Computed values

formula, symmetry, system, theory, remark, result
trigonal GeSi4C, "P3m1, trigonal", "neutral interstitial O atom (O_i), 24-atom supercell", PBEsol, -, "near-Fermi-level density of states (DOS, window half-width ≈ 0.4 eV) 0.109 states/eV per atom"
rhombohedral ZrNbC2, "R-3m, rhombohedral", "substitutional Mn on the Nb site (Mn_Nb), 1 in every 7 substituted", PBE, -, "near-Fermi-level density of states (DOS, window half-width ≈ 0.4 eV) 0.312 states/eV per atom; spin polarisation in the vicinity of the Fermi level -2.64 %; net spin magnetisation per cell 2.24 Bohr magnetons; largest local magnetic moment (spin contribution) 2.360 Bohr magnetons"
rhombohedral ordered Hf0.2Zr0.6Ti0.2N, "R3m, rhombohedral", "substitutional Mo on the Hf site (Mo_Hf), 1 in every 4 substituted", LDA, -, "near-Fermi-level density of states (DOS, window half-width ≈ 0.4 eV) 0.330 states/eV per atom"
tetragonal YPtCd, "I4mm, tetragonal", "neutral antisite Pt on the Cd sublattice (Pt_Cd), 27-atom supercell", LDA, -, "near-Fermi-level density of states (DOS, window half-width ≈ 0.4 eV) 0.374 states/eV per atom"
rhombohedral Mg5Ge, "R32, rhombohedral", -, PBE+D2, doubtful, "near-Fermi-level density of states (DOS, window half-width ≈ 0.4 eV) 0.470 states/eV per atom"
trigonal Si2CGe, "P3m1, trigonal", "substitutional B on the C site (B_C), 1 in every 9 substituted", RPBE, -, "near-Fermi-level density of states (DOS, window half-width ≈ 0.4 eV) 0.182 states/eV per atom"
CoNi3Si8, Cmmm, -, PBEsol, -, "near-Fermi-level density of states (DOS, window half-width ≈ 0.4 eV) 0.215 states/eV per atom"
orthorhombic TiNiSi2, "Pmmm, orthorhombic", biaxially strained by +1.5% in the (010) plane (tetragonal {110}), PBE, -, "near-Fermi-level density of states (DOS, window half-width ≈ 0.4 eV) 0.520 states/eV per atom"
orthorhombic Zr2CoNiIn, "Cmmm, orthorhombic", -, PBEsol, -, "near-Fermi-level density of states (DOS, window half-width ≈ 0.4 eV) 0.713 states/eV per atom"
tetragonal Ba2NbTiO6, "P4/mmm, tetragonal", -, vdW-DF-cx, -, "near-Fermi-level density of states (DOS, window half-width ≈ 0.4 eV) 0.200 states/eV per atom"
cubic Au3Cu, "Pm-3m, cubic", "substitutional Pt on the Cu site (Pt_Cu), 1 in every 8 substituted", revPBE, -, "near-Fermi-level density of states (DOS, window half-width ≈ 0.4 eV) 0.295 states/eV per atom"
monoclinic PtPd3Ge2Si2, "Pm, monoclinic", "substitutional Sn on the Ge site (Sn_Ge) (site 1 of 2), Sn doping level: 25%", SCAN, -, "near-Fermi-level density of states (DOS, window half-width ≈ 0.4 eV) 0.261 states/eV per atom"
MoPt2, Immm, -, r2SCAN, -, "near-Fermi-level density of states (DOS, window half-width ≈ 0.4 eV) 0.578 states/eV per atom"
C49 TiSi2, Cmcm, "Sb substituting for Si (12-fold site), 25% Sb", LDA, -, "near-Fermi-level density of states (DOS, window half-width ≈ 0.4 eV) 0.525 states/eV per atom"
orthorhombic Ta2NbN3, "Pmc2_1, orthorhombic", "neutral interstitial B atom (B_i), 24-atom supercell", BLYP, -, "near-Fermi-level density of states (DOS, window half-width ≈ 0.4 eV) 0.244 states/eV per atom"
tetragonal HfTa2C3, "I4/mmm, tetragonal", -, LAK, -, "near-Fermi-level density of states (DOS, window half-width ≈ 0.4 eV) 0.267 states/eV per atom"
trigonal TaNbCN, "P3m1, trigonal", "substitutional Zr on the Nb site (Zr_Nb), Zr doping level: 25%", PBEsol, -, "near-Fermi-level density of states (DOS, window half-width ≈ 0.4 eV) 0.392 states/eV per atom"
lautite (CuAsS), -, "neutral antisite Cu on the S sublattice (Cu_S), 24-atom supercell", PBEsol, -, "near-Fermi-level density of states (DOS, window half-width ≈ 0.4 eV) 0.174 states/eV per atom"
orthorhombic TiVGe2Si2, "F222, orthorhombic", -, PBE, -, "near-Fermi-level density of states (DOS, window half-width ≈ 0.4 eV) 0.409 states/eV per atom"
Ta2Mo2SSe7, P3m1, "As substituting for Se (site 4 of 7), 4.76% As", r²SCAN+D3(BJ), doubtful, "near-Fermi-level density of states (DOS, window half-width ≈ 0.4 eV) 0.439 states/eV per atom"
monoclinic TiTaAl2, "P2/m, monoclinic", "substitutional Sn on the Al site (Sn_Al) (next to 6 Al, 2 Ta and 4 Ti), 1 in every 18 substituted", r2SCAN, -, "near-Fermi-level density of states (DOS, window half-width ≈ 0.4 eV) 0.790 states/eV per atom"
orthorhombic TiSi, "Cmmm, orthorhombic", "substitutional Zr on the Ti site (Zr_Ti), Zr doping level: 6.25%", LDA, -, "near-Fermi-level density of states (DOS, window half-width ≈ 0.4 eV) 0.583 states/eV per atom"
TaPbSe2, P-6m2, "As substituting for Pb, 25% As", optB88-vdW, -, "near-Fermi-level density of states (DOS, window half-width ≈ 0.4 eV) 0.337 states/eV per atom"
orthorhombic NbWGeSi3, "Amm2, orthorhombic", "neutral Si vacancy (V_Si) (next to 3 Ge, 3 Nb, 2 Si and 2 W), 36-atom supercell", PBEsol, -, "near-Fermi-level density of states (DOS, window half-width ≈ 0.4 eV) 0.363 states/eV per atom"